Q: What does PET-MAD-S 1.6 (machine-learned potential) give for Pt2In3Ga (Pn-3m)?
A: The volume is 20.9 Å³ per atom.

Task: estimate the hybrid DFT (HSE06) result for Ca2MoSeO8 (P2/c) (2 + 2 superlattice).
Answer: volume 12.9 Å³ per atom